DFT results

the aqueous cleavage of the Si-N bond of Si(NH2)2(OH)-NH2 (a cluster model of silicon nitride) by F⁻, 3 further explicit waters, etchant at 1 mol/L, associative path | ωB97M-V/SMD//B3LYP-D4 (remark: this method missed its lab check) | ΔG for forming the fourth intermediate, an adduct, from the isolated reactants at 25 °C 31.5 kJ/mol | G(fifth intermediate, adduct) − G(separated reactants) at 25 °C 31.9 kJ/mol
H3PO4-mediated Si–N bond scission by water at the Si(NH2)2-NH unit of the Si(NH2)2NH(SiH2NH) ring (silicon nitride cluster model, aqueous phase), 3 additional explicit H₂O, etchant at 1 mol L⁻¹, associative reaction path | ωB97M-V/C-PCM//B3LYP-D4 (remark: this method missed its lab check) | ΔG for forming the fourth intermediate, an adduct, from the isolated reactants at 25 °C -53.4 kJ/mol | G(fifth intermediate, adduct) − G(separated reactants) at 25 °C -62.1 kJ/mol | ΔG(isolated reactants → adduct IM6) at 25 °C -71.1 kJ/mol | Gibbs free energy of TS6 (Si-N bond cleavage) relative to the separated reactants at 25 °C -73.9 kJ/mol
rupture of the Si-N bond of SiF3-N(SiH3)2 (cluster model of silicon nitride) by CH3COOH in aqueous solution, 3 additional explicit H₂O, etchant at 1 mol L⁻¹, associative reaction path | LC-ωPBE-D3(BJ)/SMD//B3LYP-D4 (remark: this method missed its lab check) | ΔG for forming the fourth intermediate, an adduct, from the isolated reactants at 25 °C -1.1 kJ/mol | G_rel(TS5), separated-reactant reference, Si–N cleavage and H transfer, 25 °C 17.9 kJ/mol | free energy of the product complex with respect to the isolated reactants at 25 °C -2.2 kJ/mol